Calculated properties

formula; symmetry; system; method; result; expt.
Hg2Cd4S3Se3; No. 156; -; Stillinger-Weber (force field); lowest Γ-point phonon frequency excluding acoustic modes (imaginary reported as negative) 31.29 cm^-1; -
magnesium pyrovanadate; No. 12; biaxially strained by -0.5% in the (100) plane; r2SCAN; "lowest Γ-point phonon frequency excluding acoustic modes (imaginary reported as negative) 67.44 cm^-1; mean high-frequency relative permittivity 4.047; zero-frequency electronic refractive index (directional average) 2.012"; -
Mg2Mn2SeTe3; No. 115; at the lattice parameters of Mg2Zn2SeTe3; PBEsol; lowest Γ-point phonon frequency excluding acoustic modes (imaginary reported as negative) 30.08 cm^-1; -
scandium(III) telluride; No. 11; -; PET-OMat-S (machine-learned potential); "lowest Γ-point phonon frequency excluding acoustic modes (imaginary reported as negative) 53.66 cm^-1; average lattice thermal conductivity at 300 K 2.300 W/m-K; directionally averaged lattice thermal conductivity at 300 K without isotope scattering 2.320 W/m-K"; -
CdPb2Se3; P-3m1; -; r2SCAN; lowest Γ-point phonon frequency excluding acoustic modes (imaginary reported as negative) 44.66 cm^-1; -
SiCl3; R-3; at 8 GPa; PBEsol+D3; lowest Γ-point phonon frequency excluding acoustic modes (imaginary reported as negative) 69.43 cm^-1; -
MgGeO3; P21/m; +3.6% biaxial strain in the (001) plane, other dimensions held; r2SCAN+D3(BJ); lowest Γ-point phonon frequency excluding acoustic modes (imaginary reported as negative) 84.47 cm^-1; -
ordered Sn0.6Ge0.2Si0.2; No. 160; +5.4% [1-100]/[0001] shear strain; GFN1-xTB (tight binding); lowest Γ-point phonon frequency excluding acoustic modes (imaginary reported as negative) 17.58 cm^-1; -
Ni2AuGa; No. 123; -; HISS; lowest Γ-point phonon frequency excluding acoustic modes (imaginary reported as negative) 93.18 cm^-1; -
AlGaTe5; No. 82; -; PBEsol; "lowest Γ-point phonon frequency excluding acoustic modes (imaginary reported as negative) 64.98 cm^-1; mean high-frequency relative permittivity 15.40; zero-frequency electronic refractive index (directional average) 3.924"; -
SnGeO2; P4/nmm; +1% uniaxial strain along [100]; rVV10; lowest Γ-point phonon frequency excluding acoustic modes (imaginary reported as negative) -77.51 cm^-1; -
rocksalt magnesium selenide; -; under uniaxial strain of -4.5% in the [111] direction, other dimensions fixed; PBEsol; "lowest Γ-point phonon frequency excluding acoustic modes (imaginary reported as negative) 212.7 cm^-1; mean high-frequency relative permittivity 6.622; zero-frequency electronic refractive index (directional average) 2.573; optical anisotropy Δn (ne − no) -0.009"; unstrained MgSe (rock salt, Fm-3m): electronic permittivity = 5.9, refractive index = 2.44 (at 589 nm)